Simulation summary

[DFT-LDA] SnNi3S4 in #215: formation energy from the elements = -0.20 eV per atom
[r2SCAN meta-GGA] TaIrCo4 in #216 (remark: doubtful): formation energy from the elements = -0.22 eV per atom
[PET-OMat-S (machine-learned potential)] Mg2ZrTaN4 in #74, Imma order with 46% unlike pairs: formation energy from the elements = -1.28 eV per atom
[MS1] In3NAs2 in #156 (remark: doubtful: it includes the strain energy of another functional's geometry): formation energy from the elements = 0.07 eV per atom
[WC] Y2Hg2In in #127 (remark: doubtful: it includes the strain energy of another functional's geometry): formation energy from the elements = -0.57 eV per atom
[HSE06 hybrid DFT] CoCu4Ag4 in #139 (remark: not the ground state): formation energy from the elements = 0.09 eV per atom
[DFT (PBEsol)] Cu2GaAsSe4 in I-4: formation energy from the elements = -0.20 eV per atom
[RPA@r2SCAN] MgCuO2 in #107 (remark: doubtful: it includes the strain energy of another functional's geometry): formation energy from the elements = -1.55 eV per atom
[DFT-LDA] Y2Sn3Si2 in C2/m (remark: doubtful: it includes the strain energy of another functional's geometry): formation energy from the elements = -0.47 eV per atom
[rev-vdW-DF2] Mg3Cd2S5 in #160: formation energy from the elements = -1.17 eV per atom
[TPSS] Pb4SSe2Te in I-4m2 (remark: doubtful: it includes the strain energy of another functional's geometry): formation energy from the elements = -0.51 eV per atom
[rVV10] Sr2CdO2I2 in #12: formation energy from the elements = -2.16 eV per atom
[HSE06 hybrid DFT] Pt3Ni3Zn2 in #47: formation energy from the elements = -0.45 eV per atom
[MACE-MPA-0 (machine-learned potential)] SrBiSbB2O7 in R3: formation energy from the elements = -2.20 eV per atom
[r2SCAN+SOC] MgZr2Pt4Zn in #166: formation energy from the elements = -0.94 eV per atom
[MACE-MPA-0 (machine-learned potential)] Fe3CoPtNi7 in Pmmm: formation energy from the elements = -0.10 eV per atom